Computed values

- gaseous GaMe(NMe2)2, name: bis(dimethylamido)(methyl)gallium: binary-encounter-Bethe (BEB) theory on G0W0 levels//ωB97X-D3(BJ) (remark: not checked against measurements) total electron-impact ionization cross section Q_ion(8 eV) 0.0306 Å², total electron-impact ionization cross section Q_ion(10 eV) 0.648 Å², total electron-impact ionization cross section Q_ion(12 eV) 1.55 Å², total electron-impact ionization cross section Q_ion(15 eV) 3.70 Å², total electron-impact ionization cross section Q_ion(20 eV) 8.94 Å², total electron-impact ionization cross section Q_ion(30 eV) 16.4 Å²
- Zn- and W-codoped o-Hf₀.₅Zr₀.₅O₂ (Pca2₁), Zn at 3.12% and W at 3.12% of the cation sublattice, stress-free, one SQS (Hf₁₅Zr₁₅ZnWO₆₄), homogeneous switching, polar layers become spacers and spacers become polar: r2SCAN+rVV10 (remark: not checked against measurements; another path to the same state is lower) polarization reversal barrier 77.8 meV per formula unit
- Si₂H₆ on F/Ru(0001) at an F precoverage of 11.8 atoms/nm², supercell area of 1.02 nm²: rev-vdW-DF2 (remark: it may split as it lands) sum of net atomic Bader charges over the adsorbate 0.62 e, ΔΦ_ads -0.48 eV, highest adsorbate normal-mode frequency (harmonic approximation) 2241 cm⁻¹
- amorphous indium zinc oxide with an atomic In:Zn ratio of 1:1, Zn atom (bonded to 4 O; 3.93 Å from the defect) at interstitial H (charge +1; as a hydroxyl; nearest metals In at 2.4 Å, Zn at 2.4 Å, In at 2.7 Å, Zn at 2.7 Å and In at 2.7 Å): LAK on r2SCAN geometries (remark: such values missed their lab check; a learned potential made the glass) C_Q(⁶⁷Zn) 28.2 MHz
- alpha-beryllium monoxide, silver interstitial defect: r2SCAN with HSE06 band edges (remark: a lower state may be missing; the guest may have taken a host atom's site; the carriers may be the host's own; a further charge may be stable) lowest stable net charge -1 e
- tetragonal iridium(IV) oxide (space group P4₂/mnm), silicon diffusing by the vacancy mechanism, Ir-site substitutional–vacancy pair, vacancy also on the Ir site: r²SCAN (remark: not checked against measurements; activation energies built on it missed their lab check) migration barrier in all three dimensions 4.34 eV, highest transition-state energy among the impurity hops, referenced to the ground-state impurity–vacancy complex 2.62 eV
- elemental silicon-I, gallium–vacancy pair, global-minimum configuration found for each charge state: HSE06 (remark: the spin is unsure) relaxation volume ΔV_rel of the -1 charge state, Fermi energy at the valence band edge -8.2 Å³, Ω_rel for q = -1 with EF at the conduction-band minimum -5.4 Å³, dE_f/dε_∥ ((001) biaxial strain, tension positive, charge state -1, EF = E_VBM) 63 meV/%, rate of change of the formation energy with uniaxial-stress tensile strain along [110], q = -1, Fermi energy at the valence band edge, lowest value over orientations 5 meV/%, maximum strain derivative of the defect formation energy over orientations, uniaxial tension along [110], charge state -1, Fermi level at the VBM 55 meV/%
- the reaction Al(CH3)3* + ZrBr4* → Al(CH3)3Br* + ZrBr3* on Al-terminated D023-ZrAl3(110): rev-vdW-DF2 (remark: close to its periodic image, so may depend on the cell's size) breaking Zr-Br bond distance at the TS 3.86 Å, forming Al-Br bond distance at the TS 2.77 Å, TS imaginary mode frequency with a frozen slab (absolute value) 39 cm⁻¹, net Bader charge of the adsorbate at the transition state -1.45 e, ZPVE correction to the forward barrier height 0.02 eV
- V at the Σ11 (113)[1-10] symmetric tilt grain boundary in fcc Cu, one solute atom per 0.85 nm²: RPBE (remark: only its sign in r2SCAN was checked against measurements) Rice-Wang change in work of separation per solute atom, solute at its most stable site on either fracture surface (negative if embrittling) -0.04 eV
- vacant N site with O introduced at the defect near the boundary between Si₃N₄ and (001)-oriented Si, z = 2.1 Å into amorphous Si₃N₄, with z = 0 at interface 1: TASK (remark: one site in one model; includes a wider rearrangement of the stack; the defect moves or rebonds away from this site; the same calculation in HSE06 missed its lab check) energy of the +1/-1 charge transition level above the valence-band maximum of silicon 0.23 eV
- rearranged form of bare C54-TiSi2(001), after adsorbing 3.8 F per nm², reaction HF(g) → F(surface) + 1/2 H2(g), 1.57 nm² cell: RPBE//r2SCAN+rVV10 (remark: not checked against measurements; a rebuilt layer, which a real surface needn't reach) mean energy of reaction for building up this coverage from zero -1.50 eV
- H adatom on PF₃-precovered, Si-terminated CoSi₂(111) (1.8 PF₃ per nm²), supercell area of 1.12 nm²: optB88-vdW//rev-vdW-DF2 (remark: the same calculation in rev-vdW-DF2 missed its lab check on clean surfaces) formation energy w.r.t. H₂ gas -0.22 eV, shift in adsorption energy vs. the clean surface (positive if weaker) 0.09 eV
- beryllium and zirconium co-doped GaN, hexagonal BN-like polymorph with planarity enforced, 16.7% and 16.7% of cation sites respectively, fully relaxed, single Ga₃₂Be₈Zr₈N₄₈ SQS: HSE06 on r2SCAN+rVV10 geometries (remark: not checked against measurements) ΔE relative to wurtzite 286.8 meV per formula unit
- gaseous Ir(NH2NH)Cl2: ωB97X-D3(BJ) permanent dipole moment 6.31 D
- C (space group Fd-3m), Pt on C's site, net spin 2 μB at charge 0 and 3 μB at charge -1, in a metastable form at charge 0: HSE06 charge-state transition level (0/−) referenced to the VBM 3.69 eV, charge-state transition level (0/−) under the CBM 1.60 eV
- gaseous Cr(OAc)3, name: tris(acetato)chromium: binary-encounter-Bethe (BEB) theory on Hartree-Fock orbitals with an ωB97M-V threshold (remark: not checked against measurements) total electron-impact ionization cross section Q_ion(70 eV) 21.5 Å², total electron-impact ionization cross section Q_ion(100 eV) 22.2 Å², total electron-impact ionization cross section Q_ion(200 eV) 19.2 Å², total electron-impact ionization cross section Q_ion(500 eV) 12.1 Å², total electron-impact ionization cross section Q_ion(1000 eV) 7.55 Å²
- α-cristobalite SiO₂(101) slab bearing 4.9 single silanols (≡Si-OH) per square nanometer of surface, band of the antisymmetric Hf-Cl stretch of Cl bonded to Hf (mixed with the skeletal bend at Si bonded to four O; 2 modes per cell) at the reacting site after the step Si-O-H* + HfCl4 → Si-O-HfCl3* + HCl (earlier: SiCl4 binds at O-H and loses Cl as HCl, then H2O replaces the grafted group's Cl with OH, releasing HCl (three times)), 1.6 nm² surface cell: rev-vdW-DF2 (remark: not checked against measurements; the product may have lower forms; less sure, as it couples to atoms that were held) absolute IR intensity A per cell (E-field perpendicular to the surface) 6.6 km/mol
- reaction Al(dmap)Cl* → Al(dmap)* + Cl* on Al-terminated NiAl(100), dmap: 1-dimethylamino-2-propoxide: RPBE//rev-vdW-DF2 (remark: this method puts whole depositions too far uphill) reaction energy for separately adsorbed reactants and products -0.29 eV
- gaseous GeMe3(NiPr2), name: (diisopropylamino)trimethylgermane: G0W0@ωB97X-D3(BJ)//ωB97X-D3(BJ) binding energy of occupied level 7 counted down from the HOMO, degenerate levels counted once 13.4 eV, binding energy of occupied level 8 counted down from the HOMO, degenerate levels counted once 13.7 eV, binding energy of occupied level 9 counted down from the HOMO, degenerate levels counted once 14.1 eV, binding energy of occupied level 10 counted down from the HOMO, degenerate levels counted once 14.3 eV, binding energy of occupied level 11 counted down from the HOMO, degenerate levels counted once 14.7 eV, binding energy of occupied level 12 counted down from the HOMO, degenerate levels counted once 15.2 eV
- clean NiSi(010) slab (Miller indices referred to the Pnma cell with b shortest), C atom (bonded to H and 2 C; one of 4 alike) of intact adsorbed benzotriazole, adsorbate coverage of 0.89 per nm²: PBEsol ΔSCF on r2SCAN+rVV10 geometries (remark: not checked against measurements; the thin slab distorts; the surface is metastable, as it has a lower form) core-level C 1s binding-energy shift (relative to C bonded to H and 2 C in gaseous benzotriazole, a mean over 4 such atoms, after adding the adsorbate-free surface's work function) -1.41 eV
- cubic Al₈SbAs₇ (space group F-43m), carbon substitutional on aluminum, ordered alloy, 16e site, 3 As + 1 Sb neighbours at a mean 2.49 Å: r2SCAN with HSE06 band edges (remark: this method missed its lab check) most positive thermodynamically stable charge state 1 e
- fluorinated monoclinic HfO₂(001) surface with 7.6 bridging F atoms per nm², surface Hf atom (bonded to 4 O and 2 F, and to F of the adsorbate; 1.1 Å below the adsorbate-free surface's top heavy atom; one of 2 alike) beside reacted SiF4 (split into F3Si (on Hf and O) and F (on Hf)), adsorbate coverage of 0.95 per nm²: PBEsol ΔSCF on r2SCAN+rVV10 geometries (remark: its lab check passed, but had no case like this; one of several forms of this termination; the surface is metastable, as it has a lower form; other products may be lower; less sure for a transition metal in a compound) Hf 4f7/2 relative binding energy (substrate line set to zero) 0.27 eV
- rhombohedral perovskite lanthanum aluminium oxide, gold substitutional on lanthanum: HSE06 (remark: spin-orbit coupling matters here, and is left out; less sure for a partly filled d or f shell; r2SCAN misplaces the host's 4f levels; a charge may not be stable; the host's gap may be too narrow) charge-state transition level (3−/4−) referenced to the VBM 5.31 eV, charge-state transition level (3−/4−) under the CBM 0.16 eV
- the reaction CH3CHCH2N(CH3)CH3* → CH3CHCH2* + N(CH3)2* on Al-terminated Ni2Al3(10-11): rev-vdW-DF2 breaking C-N bond distance at the TS 2.38 Å, TS imaginary mode frequency with a frozen slab (absolute value) 183 cm⁻¹, net Bader charge of the adsorbate at the transition state -0.97 e, ZPVE correction to the forward barrier height -0.16 eV